Pa3WN7 (C2221, orthorhombic) by DFT-r2SCAN → protactinium 6d occupation number per atom 1.8, band center ε_6d − E_VBM of occupied Pa states -3.39 eV, protactinium 5f occupation number per atom 1.6, band center ε_5f − E_VBM of occupied Pa states -1.75 eV, tungsten 5d occupation number per atom 3.3, band center ε_5d − E_VBM of occupied W states -4.12 eV
Ca2LaTaO6 (Pc, monoclinic) by DFT-r2SCAN → elastic modulus c11 234 GPa, elastic modulus c12 112 GPa, elastic modulus c13 90.6 GPa, elastic modulus c22 236 GPa, elastic modulus c23 86.3 GPa, elastic modulus c33 217 GPa
Sr4HfP4 (P-43n, cubic) by r2SCAN+rVV10 shifted to the HSE06 gap → optical absorption coefficient for vertical transitions at a wavelength of 589 nm 0.00 per μm, photovoltaic efficiency limit of a 0.5 μm film from direct optical transitions 17.1 %
Pr6Fe13Pb (I4/mcm, tetragonal) by DFT-r2SCAN → zz component of the Pb electric-field-gradient tensor in its principal axis system -7.63 ×10²¹ V/m², EFG asymmetry (Pb) 0.00